According to PBEsol+SOC, BiCoRh$_2$ in I4/mmm, tetragonal (moments aligned in the same direction) has a net magnetization of 0.52 μ_B/atom. According to r2SCAN, Fe$_2$NbSi in Fm$\bar{3}$m, cubic has a net magnetization of 0.25 μ_B/atom. According to r2SCAN, CoRuSc$_{10}$ in P$\bar{1}$, triclinic has a net magnetization of 0.24 μ_B/atom. At the LAK level, Fe$_2$Nb in Fd$\bar{3}$m, cubic (alternating spin-up and spin-down (001) planes) shows a net magnetization of 0.00 μ_B/atom. At the LDA (VWN) level, AuNi$_2$Zn in P4/mmm, tetragonal (at 7.5 GPa) shows a net magnetization of 0.00 μ_B/atom. According to r2SCAN, Rb$_2$MoWCl$_{12}$ in R$\bar{3}$m, #166 (biaxial ε$_∥$ = +1.5%, (0001) plane) has a net magnetization of 0.12 μ_B/atom. According to PBEsol, CoMnNiPt in Pmmm, orthorhombic (remark: doubtful) has a net magnetization of 1.22 μ_B/atom. At the OFR2 level, CoMg$_5$Ni$_2$O$_8$ in P4/mmm, tetragonal (remark: not the ground state) shows a net magnetization of 0.38 μ_B/atom. At the r2SCAN level, CoGaRuTa in F$\bar{4}$3m, cubic ((111) plane strained biaxially by +2%) shows a net magnetization of 0.25 μ_B/atom. According to r2SCAN, Co2Fe5Pd in Imm2 has a net magnetization of 2.20 μ_B/atom. At the r2SCAN level, Co$_8$Fe$_4$GaIn$_3$ in Pm$\bar{3}$m, cubic shows a net magnetization of 1.36 μ_B/atom. At the PBEsol level, CCe$_2$N$_2$O$_2$ in P$\bar{3}$m1, trigonal (at the lattice parameters of Sm$_2$CN$_2$O$_2$) shows a net magnetization of 0.29 μ_B/atom.